DFT results

r²SCAN+U run on Mg30NiMnO32 (P4/mmm) finished: formation enthalpy = -2.95 eV atom⁻¹